With RPA@r2SCAN, we obtain for ordered Sn$_{0.5}$Si$_{2.5}$N$_4$ (space group No. 216) an energy of mixing from Si3N4 and Sn3N4 in the Fd-3m structure of 81.63 meV/atom.